Within DFT (PBEsol), substitutional Fe on the Co site (FeCo) (9-fold site) in Y6Co2Zn in Immm (substitution level 1/8) is found to have an electronic DOS in a window of about ±0.4 eV centered on the Fermi energy of 1.026 states/eV per atom, a spin polarisation near the Fermi level of -2.35 %, a M_tot per cell of 0.564 μB and a maximum atom-resolved spin moment of 0.457 μB.

A (100) film of SrRhZn (about 9 Å thick (on the ordered crystal's own axes), with Co for the outermost Rh) was studied in HSE12s, where its computed electronic band gap equals 0.00 eV.

The (0001) surface of YF3 in P-3c1 (6.9 Å film) was studied in HISS+SOC, where its conduction band minimum below the vacuum level equals 1.07 eV.

Within HSEsol, CoNi2Ga3(110) in P4/mmm (8.0 Å thin film) is found to have a work function Φ of 4.83 eV.

Hf3Se(110) in I-4 (15.3 Å thin film) was studied in MVS, where its work function Φ equals 3.20 eV.

Mn2Fe3Ge3 in R-3m was studied in DFT (PBEsol) (remark: doubtful), where its bulk modulus K equals 227 GPa.

Within DFT (r2SCAN), Ca3Ni4In4(001) in I-43m (11.5 Å thin film) is found to have an electronic DOS in a window of about ±0.2 eV centered on the Fermi energy of 0.617 states/eV per atom.

Within r²SCAN+rVV10, a neutral In-on-Ni antisite defect (InNi) in Zr2RhNiCu2In2 in P-4m2 (pure-element reservoirs, 32-atom supercell) is found to have a formation energy of 1.14 eV.

Within mTASK, a (100) film of AlB2P2As (~9 Å thick, indexed on the ordered crystal's axes, outermost As replaced by Sb) is found to have a work function Φ of 4.44 eV.

VWN2 in P3m1 was studied in DFT (PBEsol), where its electronic DOS in a window of about ±0.4 eV centered on the Fermi energy equals 0.415 states/eV per atom.

Within rVV10, Ta substituting for Se in beta-InSe in P63/mmc (1 in 16) (remark: doubtful: the moment doesn't fit the electron count, so bands are partly filled on this k-mesh) is found to have a M_tot per cell of 0.779 μB and a maximum atom-resolved spin moment of 0.283 μB.

Within r²SCAN+D4, a neutral H interstitial in CsGaBiH in P3m1 (36-atom cell) (remark: doubtful) is found to have a M_tot per cell of 0.250 μB and a maximum atom-resolved spin moment of 0.053 μB.

Within DFT (r2SCAN), Pb6SnPTe6 in P1 (two widely spaced dopants) (remark: doubtful) is found to have a defect pairing energy (negative when pairing is favourable) of -0.013 eV.

A neutral Sr-on-La antisite defect (SrLa) in SrLaTi2O6 in Pmn21 (pure-element reservoirs, 40-atom supercell) was studied in DFT (r2SCAN), where its formation energy equals 0.24 eV.

diarsenic triselenide in C2/m was studied in PBEsol+U+SOC, where its computed width of the largest electronic gap close to E_F equals 0.586 eV and its computed E_gap (HOMO-LUMO) equals 0.586 eV. As measured, As2Se3 (amorphous) has an optical gap of 1.76 eV (Tauc plot).

RbAuS2 in Cmcm was studied in DFT (PBEsol) (remark: without LO-TO splitting), where its highest Γ-point phonon frequency equals 349 cm⁻¹.